Simulation summary

- AB-type thermal ALD of Rh on Rh(100) (A = [RhCl(PF3)2]2, B = O3), doses: 10 Pa for 2 s then 100 Pa for 10 s, with 5 s purges: a mean-field microkinetic model on RPBE//rev-vdW-DF2 (worse than guessing on published processes) (remark: this model missed its lab check; saturation is unsure, as dense layers rebuild the surface; near this end, the outcome rests on a by-product's vapour pressure, which is very unsure) ALD process window, max. temperature (50–400 °C scanned) 325 °C
- thermal Ni(EtCp)2/O3 ALD of Ni on Ni(111), doses: 10 Pa for 2 s then 100 Pa for 10 s, with 5 s purges: a mean-field microkinetic model on r2SCAN+rVV10//rev-vdW-DF2 (worse than guessing on published processes) (remark: this model missed its lab check; the growth of metal is probably false, as such processes give oxides; the model has no sink for the precursor's carbon, so any that stays limits growth; no sign that the precursor is stable; saturation is unsure, as dense layers rebuild the surface) ALD process window, max. temperature (50–400 °C scanned) 400 °C